According to AM05, iodine at the tellurium position (I_Te) (next to 2 Pb and 4 Sn) in SnPbSTe (P1, no. 1) (1 in 8) has a computed gap between the highest occupied and lowest unoccupied levels of 0.000 eV.
At the HSE06 level, rhodium at the copper position (Rh_Cu) in stannite SnHgCu2Se4 (1 in 8) (remark: doubtful: the moment doesn't fit the electron count, so bands are partly filled on this k-mesh) shows a computed gap between the highest occupied and lowest unoccupied levels of 0.000 eV, a net magnetic moment of the simulation cell (spin only) of 2.25 μ_B and a maximum site-projected spin moment of 1.373 μ_B.